Simulation summary

triclinic CuSeO4·H2O (space group P-1, triclinic) by r²SCAN shifted to the HSE06 gap -> refractive index at 589 nm (at 52° from c) 1.69, refractive index at 589 nm (at 31° from a) 1.75, refractive index at 589 nm (at 41° from c) 1.81
KF2 (space group C2) by r²SCAN shifted to the HSE06 gap -> refractive index at 589 nm (at 10° from c) 1.33, refractive index at 589 nm (nearly perpendicular to the bc plane) 1.55, refractive index at 589 nm (along b) 1.58
monoclinic HgAg2Br3Cl (space group Cm, monoclinic) by r²SCAN+rVV10 shifted to the HSE06 gap -> refractive index at 589 nm (at 49° from c) 2.21, refractive index at 589 nm (along b) 2.27, refractive index at 589 nm (at 24° from a) 2.51
triclinic Fe4O5F3 (space group P1, triclinic) by r²SCAN+U shifted to the HSE06 gap -> refractive index at 589 nm (at 31° from c) 2.07, refractive index at 589 nm (at 42° from a) 2.71, refractive index at 589 nm (at 28° from b) 2.57
trigonal Sc3YC2S2 (space group P3m1, trigonal) by r²SCAN shifted to the HSE06 gap -> refractive index at 589 nm (across c) 3.50, refractive index at 589 nm (along c) 3.84
monoclinic CH6BeBr3P (space group Pc, monoclinic) by r²SCAN+rVV10 shifted to the HSE06 gap -> refractive index at 589 nm (along b) 1.78, refractive index at 589 nm (at 11° from c) 1.79, refractive index at 589 nm (at 32° from a) 1.79
hexagonal CrCa6N5 (space group P63/mcm, hexagonal) by r²SCAN shifted to the HSE06 gap -> refractive index at 589 nm (across c) 2.57, refractive index at 589 nm (along c) 2.72
norbergite-type Fe3BO6 by r²SCAN+U shifted to the HSE06 gap -> refractive index at 589 nm (along a) 2.29, refractive index at 589 nm (along b) 2.31, refractive index at 589 nm (along c) 2.24